DFT results

DFT (r2SCAN) gives La2MgIn2 (C2/m) a mean Bader basin volume (La) of 28.4 Å³, a mean Bader basin volume (Mg) of 10.1 Å³ and a mean Bader basin volume (In) of 42.5 Å³. DFT (r2SCAN) gives Y₅Ir₄In (P4/mmm) a nearest neighbours (Y–Ir) of 2.92 Å and a nearest neighbours (In–In) of 3.36 Å. DFT (r2SCAN) gives PdGaO2 (R-3m) a wavelength (dip in reflectance) of 400 nm and a reflectance (dip in reflectance) of 7 %. DFT (r2SCAN) predicts that MoNiAu₂ (P4mm) has a mean Bader basin volume (Mo) of 14.0 Å³, a mean Bader basin volume (Ni) of 11.5 Å³ and a mean Bader basin volume (Au) of 17.6 Å³.